Calculated properties

Ar trapped at a vacancy of N in hafnium mononitride [#225] (Ar neighbors: 6 Hf + 12 N, incl. vacancy formation energy, μ(Ar) from Ar(g), μ(N) from elemental N) was studied in r2SCAN (remark: not checked against measurements), where its solution energy E$_{sol}$ excluding zero-point energy equals 13.34 eV and its zero-point-corrected energy of solution ΔE$_{sol}$ equals 13.38 eV.